1. reactant complex of the gas-phase ligand exchange SiH2(CH3)(N(CH3)2) + Al(CH3)3 → SiH(CH3)2(N(CH3)2) + AlH(CH3)2, singlet: ωB97X-D3(BJ) Si–H separation for the bond that undergoes scission in the reaction 1.48 Å, Si–H Mayer BO (bond cleaved in the reaction) 0.97, Al–C separation for the bond that undergoes scission in the reaction 1.98 Å, Al–C Mayer BO (bond cleaved in the reaction) 1.04, Si–C distance (bond formed in the reaction) 3.38 Å, Mayer bond order of the Si–C bond formed in the reaction 0.03